DFT results

r2SCAN on HSE06 geometries predicts that Si-site Ag (Ag_{Si}) in 4H-SiC in P6_3mc (4H polytype, charge -1, spin 1, on the hexagonal site of Si, about C3v symmetry, nucleus: Si with 4 C at 1.84 to 1.90 Å, 1.84 Å from the atom with the most spin, mean of 6 alike) has a spin density integrated over the atom's Voronoi cell of 0.013 electrons.
HSE06 predicts that a pair made of Hf-site Al and Hf-site Ta (Al_{Hf}–Ta_{Hf}) in o-HfO2 in Pca2_1 (charge -1, spin 1/2, about C1 symmetry, nucleus: Hf with 7 O at 2.03 to 2.29 Å, 3.46 Å from the atom with the most spin) (remark: the electron may be partly the host's own) has a spin density integrated over the atom's Voronoi cell of 0.003 electrons and a d contribution to the site's PAW-sphere spin magnetisation of 0.002 electrons.